Computed values

an extra N atom in amorphous W2N, mean over cells by r²SCAN (remark: not checked against measurements; the glass itself settled at a saddle, which makes this unsure; leaves out a cell with no converged saddle; exchange with the host's own atoms wasn't searched, and may be easier; a learned potential made the glass) -> zero-point correction to the activation energy of permeation (from N2 gas) 0.00 eV
antipolar orthorhombic (Pbca) ZrO2 with Si on 6.25% of the cation sites, with the dopants filling adjacent cation planes in turn, normal to the polar phase's c axis, no external stress, supercell composition Zr30Si2O64 by r2SCAN+rVV10 (remark: not checked against measurements) -> relative energy with respect to the ferroelectric Pca2_1 phase -0.3 meV per formula unit
pristine Ru(0001), reaction HfCl4 → HfCl3* + Cl* at a full inhibitor layer of benzenethiol (bound by PhSH → C6H5* + S* + ½ H2; 1.9 per nm²), less one molecule per cell,, 1.57 nm² of surface per supercell by rev-vdW-DF2//r2SCAN+rVV10 (remark: not checked against measurements) -> transition-state energy referenced to the reactants at infinite separation -2.16 eV, transition-state energy relative to the adsorbed state 0.20 eV, ΔE‡ shift of the TS level by the inhibitor (inhibited − uninhibited, best site on each) 0.16 eV, reaction energy from the separated reactants to the adsorbed products -2.50 eV
interstitial fluorine impurity at the [1-10]-axis Σ9 (221) symmetric tilt boundary in RuAl (CsCl prototype), with 3.75 solute atoms per square nanometre by LAK + Landauer transport (remark: the same calculation in r2SCAN missed its lab check on pure metals' clean boundaries; may not be converged) -> RA_doped − RA_clean 0.516 fΩ m², specific resistance 1.42 fΩ m², mean electron reflection probability 66.1 %, conductance per area from the Landauer formula 0.4668 ×10¹⁵ S/m²